DFT results

Calculations on CuIn3Sb2Te2 (space group P-4m2) with LDA yield an average volume per atom of 31.1 Å3/atom.